Calculated properties

formula & symmetry & system & method & result \\
\hline
Zr20Y17N40 & R3m, No. 160 & - & PBEsol & volumetric mass density 6.33 g cm⁻³; formation energy ΔEcp relative to the most competing phases 52 meV/atom; total density of states (TDOS) at EF 0.15 per eV per atom \\
CdLi4Ge2Te2Se5 & Cc, No. 9 & - & HSE06 & calculated smallest direct gap 2.67 eV; calculated electronic band gap Eg with SOC included 2.38 eV \\
HgCuYCaO4 & P2/m, No. 10 & - & HSE06 & calculated bandgap 2.9 eV \\
Ir2Mo3O12 & Pbcn & - & r²SCAN+U & shear modulus 30 GPa; modulus of elasticity 75 GPa \\
CuTaWO6 & P-421m & - & HSE06 & calculated bandgap 2.5 eV \\
Ga2SrBa3Sb2O12 & R3m, No. 160 & - & r²SCAN & calculated bandgap 2.7 eV \\
Bi2Ni8Nb2K & I4/mmm, No. 139 & - & r²SCAN & V/N 17 A^3/atom \\
V2Zn4O9 & P2_1, No. 4 & - & HSE06 & calculated smallest direct gap 4.27 eV; volumetric mass density 4.60 g cm⁻³; formation energy ΔEcp relative to the most competing phases 17 meV/atom \\
Cs2PbC14Bi6 & P1 & - & r²SCAN+rVV10 & V/N 23 A^3/atom \\
perovskite SrIrO3 & Pnma & (120) surface & r²SCAN & surface energy γ 1.3 J/m2 \\
KZr4O3 & R-3m & - & r²SCAN & volumetric mass density 5.75 g cm⁻³; formation energy ΔEcp relative to the most competing phases 129 meV/atom; cohesive energy (E_coh) 6.08 eV atom⁻¹; total density of states (TDOS) at EF 0.22 per eV per atom \\
Al2Mg2Ca3Li2N6 & P2_1/c, No. 14 & - & r²SCAN+U ΔSCF, scaled to measurement & estimated lowest 4f→5d absorption energy of Ce³⁺ 1.69 eV \\
Ba2LiKB12Se2 & C222_1, No. 20 & - & r²SCAN & bulk elastic modulus 74 GPa \\
CdMg3Te4 & Pmn2_1, No. 31 & - & HSE06+D3 & V/N 32 A^3/atom \\
Ba4PoO6 & R-3c, No. 167 & - & r²SCAN & shear modulus 34 GPa; modulus of elasticity 88 GPa \\
Cs2Sb2As4Te & P-1, No. 2 & - & r²SCAN+rVV10 & fraction of the Wulff shape covered by the predominant {hkl} family 14 %; equilibrium morphology flatness 1.1; particle elongation (Gibbs–Wulff construction) 1.05; equilibrium morphology sphericity 0.94 \\